formula & theory & remark & energy of adsorption from the free atom (negative for stable adsorption) [eV] \\
\hline
single Ru adatom on W(110) with Ir in a quarter of its top layer & r²SCAN+rVV10 & this method missed its lab check on metal adatoms; the added element's arrangement is assumed & -6.479 \\
isolated Fe atom on H–Si(111) with one H bonded to every outermost Si atom & rev-vdW-DF2 & the same calculation in r2SCAN+rVV10 missed its lab check on metal adatoms; the adatom is metastable, as it's lower once it enters or rearranges the surface; it lies within the top layers, so is no ordinary adatom & -2.795 \\
isolated N adatom on graphene & rev-vdW-DF2 & not checked against measurements & -0.816 \\
isolated Ir adatom on the bare NiAl(110) surface & r²SCAN+rVV10 & this method missed its lab check on metal adatoms & -5.698 \\
single Ru adatom on Ta(110) with Bi in a quarter of its top layer & r²SCAN+rVV10 & this method missed its lab check on metal adatoms; a lower site may have been missed; the adatom is metastable, as it's lower once it enters or rearranges the surface; probably depends on the cell's size; the added element's arrangement is assumed & -6.306 \\
lone Cu adatom on an Au-doped Cu(100) surface (1/4 of top-layer sites substituted) & PBEsol & the same calculation in r2SCAN+rVV10 missed its lab check on metal adatoms; the added element's arrangement is assumed & -3.261 \\
Cr_1 on monolayer MoS$_2$ & PBEsol & the same calculation in r2SCAN+rVV10 missed its lab check on metal adatoms & -1.554 \\
Cu/Rh(111) (single adatom) & RPBE & the same calculation in r2SCAN+rVV10 missed its lab check on metal adatoms & -2.582 \\
single Mo adatom on Ru(0001) with In in a quarter of its top layer & PBEsol & the same calculation in r2SCAN+rVV10 missed its lab check on metal adatoms; the added element's arrangement is assumed & -6.024 \\
single Nb adatom on a pseudomorphic Nb overlayer one atomic layer thick on Mo(110) & RPBE & the same calculation in r2SCAN+rVV10 missed its lab check on metal adatoms; the added element's arrangement is assumed & -4.733 \\
single Zn atom adsorbed on the bare Ta-terminated θ-TaN(0001) surface & r²SCAN+rVV10 & this method missed its lab check on metal adatoms; the program warned about an electronic state; the slab's magnetism may be an artefact & -2.265 \\
single Cu adatom on Co(0001) with Ge in a quarter of its top layer & r²SCAN+rVV10 & this method missed its lab check on metal adatoms; the added element's arrangement is assumed & -2.888 \\
isolated O adatom on the bare TiN(100) surface & RPBE & not checked against measurements; the program warned about an electronic state & -5.817 \\
one Cl atom adsorbed on bare NiSi(010) (Pnma, b < a and b < c) & rev-vdW-DF2 & not checked against measurements; probably depends on the cell's size; the thin slab distorts; the surface is metastable, as it has a lower form & -3.712 \\
Au/Ag(111) (single adatom) & PBEsol & the same calculation in r2SCAN+rVV10 missed its lab check on metal adatoms & -2.984 \\
a single Mo adatom on two layers of pseudomorphic Cu on Ir(111) & r²SCAN+rVV10 & this method missed its lab check on metal adatoms; the adatom is metastable, as it's lower once it enters or rearranges the surface; functionals disagree on its spin; the added element's arrangement is assumed & -2.523 \\
a single Al adatom on Al(111) with Si in a quarter of its top layer & r²SCAN+rVV10 & this method missed its lab check on metal adatoms; the added element's arrangement is assumed & -3.068 \\
Ti/Ni(111) (single adatom) & r²SCAN+rVV10 & this method missed its lab check on metal adatoms & -4.933 \\
H_1 on monolayer WSe$_2$ & PBEsol & not checked against measurements & -1.012 \\
single Ru atom adsorbed on a two-monolayer pseudomorphic Ru film on Pt(111) & RPBE & the same calculation in r2SCAN+rVV10 missed its lab check on metal adatoms; the added element's arrangement is assumed & -4.861 \\
isolated Mg adatom on the bare MgO(100) surface & HSE06+D3(BJ)//r²SCAN+rVV10 & the same calculation in r2SCAN+rVV10 missed its lab check on metal adatoms & -0.620 \\